Simulation summary

formula, space group, case, method, calculated band gap [eV]
Al4Se3S, P3m1, +0.8% biaxial strain in the (0001) plane, HSE06@PBE, 1.89